First-principles data

Q: What does r2SCAN+rVV10 shifted to the HSE06 gap give for Bi2Pb4S7 (R-3m)?
A: The computed onset above band gap is 0.25 eV, the onset of direct absorption at 10 per μm is 2.01 eV, the direct absorption at 589 nm is 14 per μm and the efficiency of an ideal solar cell 0.5 μm thick by direct absorption is 27.0 %.

Q: What does r2SCAN+rVV10 shifted to the HSE06 gap give for NaLiHgTe2 (C2/m)?
A: The computed onset above band gap is 0.37 eV, the onset of direct absorption at 10 per μm is 2.18 eV, the direct absorption at 589 nm is 7.6 per μm and the efficiency of an ideal solar cell 0.5 μm thick by direct absorption is 23.1 %.

Task: estimate the r2SCAN+rVV10 shifted to the HSE06 gap result for PaFr3Se4 (Cmmm).
Answer: computed onset above band gap 0.45 eV, onset of direct absorption at 10 per μm 2.85 eV, direct absorption at 589 nm 0.00 per μm and efficiency of an ideal solar cell 0.5 μm thick by direct absorption 10.8 %

Q: What does r2SCAN+rVV10 shifted to the HSE06 gap give for BiAgSrTe3 (P2_1/m)?
A: The computed onset above band gap is 0.52 eV, the onset of direct absorption at 10 per μm is 2.16 eV, the direct absorption at 589 nm is 6.8 per μm and the efficiency of an ideal solar cell 0.5 μm thick by direct absorption is 18.9 %.

Task: estimate the r2SCAN shifted to the HSE06 gap result for HfSc3Li3Se8 (R-3m).
Answer: computed onset above band gap 0.83 eV, onset of direct absorption at 10 per μm 2.75 eV, direct absorption at 589 nm 0.46 per μm and efficiency of an ideal solar cell 0.5 μm thick by direct absorption 13.9 %

Q: What does r2SCAN+rVV10 shifted to the HSE06 gap give for SnBi2Tl2S6 (P-31m)?
A: The computed onset above band gap is 1.16 eV, the onset of direct absorption at 10 per μm is 2.09 eV, the direct absorption at 589 nm is 11 per μm and the efficiency of an ideal solar cell 0.5 μm thick by direct absorption is 5.2 %.

Q: What does r2SCAN shifted to the HSE06 gap give for Na2ZnInF8 (P2/m)?
A: The computed onset above band gap is 0.04 eV, the onset of direct absorption at 10 per μm is 2.08 eV, the direct absorption at 589 nm is 12 per μm and the efficiency of an ideal solar cell 0.5 μm thick by direct absorption is 23.3 %.

Q: What does r2SCAN+U shifted to the HSE06 gap give for IrMnLi4O6 (C2)?
A: The computed onset above band gap is 0.20 eV, the onset of direct absorption at 10 per μm is 2.84 eV, the direct absorption at 589 nm is 4.7 per μm and the efficiency of an ideal solar cell 0.5 μm thick by direct absorption is 23.1 %.

Task: estimate the r2SCAN+rVV10 shifted to the HSE06 gap result for Rb2SnIBr5 (I4mm).
Answer: computed onset above band gap 0.39 eV, onset of direct absorption at 10 per μm 3.60 eV, direct absorption at 589 nm 0.86 per μm and efficiency of an ideal solar cell 0.5 μm thick by direct absorption 17.5 %

Task: estimate the r2SCAN shifted to the HSE06 gap result for CuAgCaF6 (P-31c).
Answer: computed onset above band gap 0.00 eV, onset of direct absorption at 10 per μm 1.53 eV and direct absorption at 589 nm 51 per μm

Task: estimate the r2SCAN+rVV10 shifted to the HSE06 gap result for Ba3Si2As4 (C2/c).
Answer: computed onset above band gap 0.27 eV, onset of direct absorption at 10 per μm 1.63 eV, direct absorption at 589 nm 22 per μm and efficiency of an ideal solar cell 0.5 μm thick by direct absorption 17.8 %

Q: What does r2SCAN+U shifted to the HSE06 gap give for V3Fe2CuO12 (P-1)?
A: The computed onset above band gap is 0.01 eV, the onset of direct absorption at 10 per μm is 2.16 eV, the direct absorption at 589 nm is 5.8 per μm and the efficiency of an ideal solar cell 0.5 μm thick by direct absorption is 24.6 %.

Task: estimate the r2SCAN shifted to the HSE06 gap result for ordered In0.25Ga0.75N (Cm).
Answer: computed onset above band gap 0.09 eV, onset of direct absorption at 10 per μm 3.39 eV, direct absorption at 589 nm 0.00 per μm and efficiency of an ideal solar cell 0.5 μm thick by direct absorption 16.8 %

Q: What does r2SCAN+rVV10 shifted to the HSE06 gap give for Rb3NaCe2Te6 (C2/m)?
A: The computed onset above band gap is 0.11 eV, the onset of direct absorption at 10 per μm is 1.68 eV, the direct absorption at 589 nm is 24 per μm and the efficiency of an ideal solar cell 0.5 μm thick by direct absorption is 28.9 %.

Task: estimate the r2SCAN+rVV10 shifted to the HSE06 gap result for Ba2ScAlSe5 (Cmc21).
Answer: computed onset above band gap 0.55 eV, onset of direct absorption at 10 per μm 3.51 eV, direct absorption at 589 nm 0.00 per μm and efficiency of an ideal solar cell 0.5 μm thick by direct absorption 5.4 %

Q: What does r2SCAN+rVV10 shifted to the HSE06 gap give for SrMgSn2Se4 (P2/m)?
A: The computed onset above band gap is 0.66 eV, the onset of direct absorption at 10 per μm is 2.63 eV, the direct absorption at 589 nm is 4.8 per μm and the efficiency of an ideal solar cell 0.5 μm thick by direct absorption is 17.0 %.

Q: What does r2SCAN+rVV10 shifted to the HSE06 gap give for Tl3Er2TmTe6 (C2/m) (remark: 4f levels left out)?
A: The computed onset above band gap is 1.47 eV, the onset of direct absorption at 10 per μm is 2.92 eV, the direct absorption at 589 nm is 0.034 per μm and the efficiency of an ideal solar cell 0.5 μm thick by direct absorption is 4.5 %.

Q: What does r2SCAN shifted to the HSE06 gap give for Ce3N4 (R-3m)?
A: The computed onset above band gap is 0.22 eV, the onset of direct absorption at 10 per μm is 2.51 eV, the direct absorption at 589 nm is 0.00 per μm and the efficiency of an ideal solar cell 0.5 μm thick by direct absorption is 14.6 %.

Q: What does r2SCAN shifted to the HSE06 gap give for RhCr2TlO8 (P-3m1)?
A: The computed onset above band gap is 0.22 eV, the onset of direct absorption at 10 per μm is 2.63 eV, the direct absorption at 589 nm is 0.00 per μm and the efficiency of an ideal solar cell 0.5 μm thick by direct absorption is 9.2 %.

Q: What does r2SCAN shifted to the HSE06 gap give for UBa2O2N2 (I4/mmm)?
A: The computed onset above band gap is 0.27 eV, the onset of direct absorption at 10 per μm is 2.25 eV, the direct absorption at 589 nm is 0.00 per μm and the efficiency of an ideal solar cell 0.5 μm thick by direct absorption is 16.3 %.

Task: estimate the r2SCAN+rVV10 shifted to the HSE06 gap result for YAgSe2 (P3m1).
Answer: computed onset above band gap 0.13 eV, onset of direct absorption at 10 per μm 3.23 eV, direct absorption at 589 nm 0.00 per μm and efficiency of an ideal solar cell 0.5 μm thick by direct absorption 8.0 %

Q: What does r2SCAN shifted to the HSE06 gap give for VTaCu6S8 (P-4m2)?
A: The computed onset above band gap is 0.40 eV, the onset of direct absorption at 10 per μm is 2.78 eV, the direct absorption at 589 nm is 0.00 per μm and the efficiency of an ideal solar cell 0.5 μm thick by direct absorption is 10.2 %.

Task: estimate the r2SCAN shifted to the HSE06 gap result for Mg2Li3SbS6 (C2/m).
Answer: computed onset above band gap 0.41 eV, onset of direct absorption at 10 per μm 2.40 eV, direct absorption at 589 nm 0.13 per μm and efficiency of an ideal solar cell 0.5 μm thick by direct absorption 14.6 %

Task: estimate the r2SCAN+rVV10 shifted to the HSE06 gap result for ordered AgI0.75Br0.25 (I-42m).
Answer: computed onset above band gap 0.02 eV, onset of direct absorption at 10 per μm 3.92 eV, direct absorption at 589 nm 0.00 per μm and efficiency of an ideal solar cell 0.5 μm thick by direct absorption 12.9 %